Calculated properties

beta-Si₃N₄, scandium atom occupying a silicon lattice site, charge state -1 / PBEsol (remark: its small supercell probably lowers the symmetry) / on-site force constant of Sc along the softest direction 19.0 eV/Å² / intermediate principal on-site spring constant k_mid of scandium 24.4 eV/Å² / on-site IFC of Sc (stiffest axis) 29.6 eV/Å²